PBEsol on rescaled r2SCAN geometries predicts that cleavage fracture on (111) planes in In1 Sb1 [No. 216] (cut between atomic planes 2.84 Å apart, with In outermost on one side and Sb on the other) (remark: not checked against measurements) has an ideal cleavage strength (rigid separation, estimated at the opening where the r2SCAN stress peaks) of 9.46 GPa.
r2SCAN+rVV10 on r2SCAN geometries gives cleavage fracture on (011̄2) planes in O2 Si1 [No. 152] (α-quartz structure, cut between atomic planes 0.23 Å apart, with O outermost on one side and Si on the other) (remark: not checked against measurements; the indices depend on the axes' setting, which may be turned 180° about c from the usual one) an ideal cleavage strength (rigid separation, estimated at the opening where the r2SCAN stress peaks) of 54.1 GPa.